First-principles data

Compound, System, Method, Remark, Shortest bond from adsorbate Cl to surface Al [angstrom], Largest Δr(Si–Cl) upon adsorption [angstrom], Largest Δr(Si–H) upon adsorption [angstrom]
SiH2Cl2 adsorbed on bare amorphous Al2O3, "coverage 0.90 per nm², intact", r²SCAN+rVV10, "one small patch, and a learned potential made the glass; at best metastable, as a reacted form is lower in r2SCAN+rVV10", 2.48, 0.069, -0.008